Calculated properties

6-atom Ti nucleus on a Pt(111) substrate, lowest in energy among the heaped or upright isomers; r2SCAN+rVV10 (remark: the heaped form may be barely stable, or a saddle); shortest Ti-Ti internuclear distance in the cluster: 2.45 Å; d_min(Pt_surf): 2.31 Å; net atomic charge summed over the cluster, Bader method: 5.04 e; net Hirshfeld spin moment of the cluster: 2.9 μB; adhesion energy of the cluster to the support, without cluster relaxation energy (positive = attractive): 22.09 eV